Calculated properties

monoclinic K2TaNbO6 (Pm), -2.25% biaxial strain in the (001) plane
functional: GGA-PBEsol
strain energy per atom: 13.75 meV per atom
mean in-plane stress (negative in compression): -7.955 GPa

orthorhombic WRuIrCo (Pmmm), +0.75% uniaxial strain along [100]
functional: MACE-MPA-0 (machine-learned potential)
strain energy per atom: 0.737 meV per atom
stress along the uniaxial loading direction (positive for tension): 2.396 GPa

rhombohedral CsNaCl2 (R-3m), -1.5% biaxial strain in the (0001) plane
functional: PET-OMAD-S (machine-learned potential)
strain energy per atom: 1.125 meV per atom
mean in-plane stress (negative in compression): -0.402 GPa

AuZnP3 (C2/m), +3% uniaxial strain along [100], other dimensions held
functional: SevenNet-0 (machine-learned potential)
strain energy per atom: 4.846 meV per atom
stress along the uniaxial loading direction (positive for tension): 2.641 GPa

orthorhombic PdAu7 (Cmmm), -1% uniaxial strain along [100]
functional: GGA-PBEsol
remark: doubtful
strain energy per atom: 0.431 meV per atom

monoclinic Bi3SbTe6 (Cm), -2% biaxial strain in the (100) plane
functional: GFN1-xTB (tight binding)
strain energy per atom: 4.630 meV per atom
mean in-plane stress (negative in compression): -1.235 GPa

orthorhombic PdPt2Te3 (Cmc2_1), +1% biaxial strain in the (001) plane
functional: PET-OMat-S (machine-learned potential)
strain energy per atom: 1.808 meV per atom
mean in-plane stress (negative in compression): 1.288 GPa

trigonal Mg2ZnO3 (P-3m1), +1% biaxial strain in the (0001) plane
functional: rigid-ion Morse (force field)
strain energy per atom: 1.804 meV per atom
mean in-plane stress (negative in compression): 2.533 GPa

CoNi4Si10 (C2/m), +3% uniaxial strain along [010]
functional: MACE-MPA-0 (machine-learned potential)
strain energy per atom: 5.775 meV per atom
stress along the uniaxial loading direction (positive for tension): 4.617 GPa

monoclinic GeSiN2O (P2_1), +1.2% biaxial strain in the (001) plane
functional: LDA
strain energy per atom: 2.780 meV per atom
mean in-plane stress (negative in compression): 3.064 GPa

Ti2CoCu (P4/mmm), +2% biaxial strain in the (100) plane
functional: SevenNet-0 (machine-learned potential)
strain energy per atom: -0.380 meV per atom
mean in-plane stress (negative in compression): -0.436 GPa

tetragonal Sr2TiNbO6 (P4/mmm), -0.8% biaxial strain in the (110) plane
functional: PET-OMat-S (machine-learned potential)
strain energy per atom: 1.835 meV per atom
mean in-plane stress (negative in compression): -2.887 GPa

WMoSe4, two-dimensional (2D) nanosheet, +2% biaxial strain in its plane
functional: GFN1-xTB (tight binding)
strain energy per atom: 8.329 meV per atom
average in-plane stress (tensile positive): 2.019 N/m

CdHgSTe (P3m1), -1% biaxial strain in the (0001) plane
functional: r2SCAN+rVV10
strain energy per atom: 1.600 meV per atom
mean in-plane stress (negative in compression): -0.783 GPa

trigonal InGa3Te4 (P3m1), -2% uniaxial strain along [1-100]
functional: MACE-MPA-0+D3(BJ) (machine-learned potential)
strain energy per atom: 2.146 meV per atom
stress along the uniaxial loading direction (positive for tension): -1.130 GPa

tetragonal PbSrTi2O6 (P4mm), -3% uniaxial strain along [110]
functional: rVV10
remark: doubtful: it relaxed to a cell whose proportions differ from the given one's by over 8%
strain energy per atom: 8.522 meV per atom
stress along the uniaxial loading direction (positive for tension): -7.024 GPa